CaIrSn (P4/nmm), 6 GPa by DFT-r2SCAN -> average volume per atom 22 A^3/atom
B$_3$AlP$_3$As (Amm2), 1.5 GPa by DFT-HSE06 -> average volume per atom 14 A^3/atom